Calculated properties

RuF⁺ + O + 2e⁻ channel in electron ionization of gaseous RuOF by B2GP-PLYP-D3(BJ)//ωB97X-D3(BJ) (remark: not checked against measurements; a ground state's spin is unsure; spin-contaminated) => minimum energy thermochemically required for the reaction at 0 K 13.56 eV
CH3C(CH2)C(CH2)CH2 on Ru/Si-terminated RuSi(110) (CsCl prototype) by rev-vdW-DF2 => adsorbate net charge from Bader charge analysis -0.75 e, work function change upon adsorption at one adsorbate per 0.97 nm² -0.96 eV, harmonic ν_max of the adsorbate 3131 cm⁻¹
gas-phase reaction [Ga(SiH3)3]2 → 2 Ga(SiH3)3 by ωB97M-V//PBE0-D3(BJ) (remark: not checked against measurements) => 298 K dissociation enthalpy 89.6 kJ mol⁻¹, reaction free energy at 298 K and 1 bar 20 kJ mol⁻¹, reaction free energy at 500 K and 1 bar -27 kJ mol⁻¹, reaction free energy at 700 K and 1 bar -73 kJ mol⁻¹
reaction Al(iPr-amd)(CH3)2* → Al(CH3)2* + iPr-amd* on Al-terminated θ-CuAl2(001), iPr-amd: N,N'-diisopropylacetamidinate by rev-vdW-DF2 => Al-N separation at the saddle point for the dissociating bond 2.88 Å, ν‡ (magnitude of the imaginary frequency, fixed slab) 56 cm⁻¹, zero-point energy correction to the forward activation energy 0.02 eV
Nb-for-Hf substitution in a monoclinic HfO2(010) stack with TiN(001) electrodes on both sides and 3.7 extra O per nm², 2.9 Å from the electrode surface plane at interface 1, coordinated by 6 O, 9.4×10¹³ cm⁻² by GGA-PBEsol (remark: one site in one model; not checked against measurements) => formation energy at the electrode's Fermi level (against bcc Nb and hcp Hf) 2.39 eV
(101)-oriented α-cristobalite SiO2 with a single-silanol surface concentration of 4.9 × 10¹⁴ cm⁻², Cl atom (in AlCl3HHfO2; bonded to Hf; accepting 2 H bonds from O) of the adsorbed product of the step Al-O-H* + HfCl4 → Al-O-HfCl3* + HCl (earlier: AlMe3 monomer binds at O-H and loses Me as CH4, then H2O replaces the grafted group's Me with OH, releasing CH4 (twice)), surface concentration Γ = 0.61 nm⁻² by PBEsol ΔSCF on r2SCAN+rVV10 geometries (remark: its lab check passed, but had no case like this; the product may have lower forms) => BE(Cl 2p3/2) relative to E_vac of the surface prior to adsorption (single-line experimental calibration) 204.94 eV
C54-TiSi2, B atom occupying a Si lattice site by GGA-PBEsol (remark: not checked against measurements) => V_rel -5.8 Å^3, dE_f/dε for biaxial strain in the (001) plane, tension positive 76 meV/%, dE_f/dε (uniaxial stress ∥ [100], tensile ε > 0) 28 meV/%
brookite TiO2 with 5 Hf for Ti in 8 formula units, one quasi-random cell, stress-free by r2SCAN+rVV10 (remark: this method missed its lab check; these methods wrongly put other TiO2 phases below rutile; the brookite cell's phonons weren't tested) => E_rel (rutile reference) 0.0 meV per formula unit
gas-phase ion-pair formation e⁻ + Hf(NH2)3(NMe2) → Hf(NH2)3⁺ + NMe2⁻ + e⁻ by r2SCAN-D4//ωB97X-D3(BJ) (remark: not checked against measurements) => minimum energy thermochemically required for the reaction at 0 K 9.22 eV
atomic O overlayer on the Al-terminated γ-TiAl(110) surface, 1.37 nm² surface supercell by rev-vdW-DF2 (remark: the surface itself rearranges; lies above a mixture of thinner and denser layers in rev-vdW-DF2) => work function of the adsorbate-covered surface at 13.1 per nm² 4.92 eV, average Bader charge per adsorbate at a coverage of 13.1 nm⁻² -1.58 e, work function of the adsorbate-covered surface at 15.3 per nm² 5.17 eV, work function of the adsorbate-covered surface at 17.5 per nm² 5.02 eV, average Bader charge per adsorbate at a coverage of 17.5 nm⁻² -1.58 e
5-layer stack of MoS2 in AbA CaC AcA BaB AbA stacking, site order: bottom to top, uppercase = anion by HSE06 on r2SCAN+rVV10 geometries (remark: not checked against measurements) => electrostatic potential offset of layer 2 relative to layer 1 (averaged over each layer's atoms, layers labelled from the bottom) 56.3 mV, electrostatic potential offset of layer 3 relative to layer 2 (averaged over each layer's atoms, layers labelled from the bottom) 0.9 mV, electrostatic potential offset of layer 4 relative to layer 3 (averaged over each layer's atoms, layers labelled from the bottom) 51.0 mV, electrostatic potential offset of layer 5 relative to layer 4 (averaged over each layer's atoms, layers labelled from the bottom) -6.8 mV
W (110), bare, reaction Mo(cht)(CO)3 → C10H7MoO3* + H* (by C-H scission; Mo(cht)(CO)3 = tricarbonyl(cycloheptatriene)molybdenum) at a full inhibitor layer of acetylacetone (enol) (bound by Hacac → C5H7O2* + ½ H2; 2.7 per nm²), 1.48 nm² surface unit cell, gas-phase pressure of 10 Pa by transition-state theory on optB88-vdW//r2SCAN+rVV10 (remark: not checked against measurements; a product has no bond to the surface, and might desorb; with estimated vibrations) => log10 of the net rate per site in s⁻¹ at 150 °C, ignoring competing reactions -29.4, log10 of the net rate per site in s⁻¹ at 250 °C, ignoring competing reactions -24.7, log10 of the net rate per site in s⁻¹ at 350 °C, ignoring competing reactions -21.5
IrSi [Pnma], (102) surface, outer planes as cut: Si/Ir/Si/Ir at depths of 0.0/0.1/0.4/1.0 Å, axes: 5.6 × 3.3 × 6.3 Å by RPBE//rev-vdW-DF2 (remark: not checked against measurements) => surface formation energy 2.47 J m-2
0.25 ML O(fcc)/Ir(111)-(2×2), surface Ir atom (bonded to 9 Ir, and to Cl of the adsorbate; 1.2 Å below the adsorbate-free surface's top heavy atom; one of 2 alike) beside intact adsorbed HfCl4, surface concentration Γ = 0.98 nm⁻² by r2SCAN on r2SCAN+rVV10 geometries => Bader charge on Ir in the ground state 0.08 e, final-state Bader charge of Ir, including the core-hole charge -0.08 e
Cu (111), bare, H2O adsorbed on a full inhibitor layer of methanethiol (bound by MeSH → CH3S* + ½ H2; 6.1 per nm²), 1.48 nm² surface unit cell, gas-phase pressure of 10 Pa by transition-state theory on rev-vdW-DF2//r2SCAN+rVV10 (remark: r2SCAN+rVV10 missed its lab check on layers' densities and losses) => log10 of the equilibrium fractional coverage by the intact molecule at 250 °C, ignoring reactions -8.0
neutral complex [ReO2(O2)(OH)(H2O)] in water, roughly octahedral, singlet, ligand bound by 2 O; ligand, in any protonation state: peroxide by B3LYP-D4/C-PCM with 12 explicit outer waters (remark: a species may have a lower form; a species often fell apart among outer waters) => mean Re–O_ligand bond distance 1.950 Å, mean Re–oxo bond distance 1.715 Å, ⟨r(Re–OOH)⟩ 1.835 Å, mean bond length ⟨Re–Ow⟩ 2.329 Å, number of hydrogen bonds donated to outer-sphere water molecules 3, number of hydrogen bonds accepted from outer-sphere water molecules 3
zinc-blende AlP [#216], Si atom occupying a P lattice site, at the chemical-potential limit giving the lowest formation energy, Δμ(Si) = 0 eV, Δμ(P) = -1.49 eV (elemental references) by r2SCAN with HSE06 band edges (remark: not checked against measurements) => energy of formation for net charge +1 with the electron chemical potential at the VBM 1.30 eV, energy of formation for net charge -1 with the electron chemical potential at the VBM 2.48 eV, defect formation energy with EF halfway between the VBM and CBM 1.34 eV
low-k organosilicate glass (SiCOH) with a 2:3 CH3:Si ratio (Si27C18O45H54 supercell), reaction Si-O + NH3 → Si-NH2 + H-O of one molecule with one Si-O bond, at one typical 1.61 Å bond of the attacked SiO4 unit, leaving O shared by 2 Si with a bond angle of 145°, product-state values by r2SCAN+rVV10 (remark: the glass is a bond-switching model) => net Bader charge of the silicon atom under attack 3.24 e, Bader charge of the leaving oxygen -1.49 e, Bader charge of the nitrogen from the molecule -1.63 e, transferred-H Bader charge 0.65 e
the gas-phase dissociation PtCl3 → PtCl2 + Cl by CCSD(T)//ωB97X-D3(BJ) (remark: not checked against measurements) => bond dissociation energy at 0 K 1.80 eV
gaseous GeCl(NMe2)⁻, doublet, anion of: chloro(dimethylamido)germanium by ωB97X-D3(BJ) => Ge-Cl internuclear distance 2.404 Å, Ge-N internuclear distance 1.911 Å, Cl-Ge-N bond angle 96 degrees
YAG (Y3Al5O12) [#230], interstitial Zn by DD-RSH-CAM (remark: a lower state may be missing; a charge may not be stable; this method missed its lab check on levels) => ZPL (h⁺ capture at q = +1) 6.75 eV, lattice reorganization energy λ (h⁺ capture, initial q = +1) 1.76 eV, ⟨ħω⟩ (h⁺ capture, initial q = +1) 70 meV, Huang–Rhys factor S (lower bound, hole capture, q = +1) 25.0, classical NMP hole-capture barrier (initial charge state +1) 3.54 eV, peak emission energy Eem for hole capture at charge +1 (if radiative) 4.99 eV
gaseous AlHF, name: fluorohydridoaluminium by ωB97M-V//ωB97X-D3(BJ) => energy change of the cation on relaxation from the neutral geometry -0.81 eV, ΔE_relax (anion, neutral geometry → anion geometry) -0.26 eV
am-InGaZnO4, O atom (neighbours Ga at 1.85 Å (which has 4 O), Zn at 1.94 Å (4 O), Ga at 1.95 Å (5 O)), quenched structure 8, no defects by HSE06 ΔSCF on r2SCAN geometries (remark: not checked against measurements; a learned potential made the glass) => EB(O 1s) − ⟨EB(O 1s, defect-free film)⟩ -0.49 eV
CH3Cl* → CH3* + Cl* on Al/Ni-terminated NiAl(110) by r2SCAN+rVV10//rev-vdW-DF2 (remark: the same calculation in rev-vdW-DF2 missed its lab check) => activation energy from the adsorbed reactant 0.69 eV, apparent activation energy relative to the gas-phase reactant 0.33 eV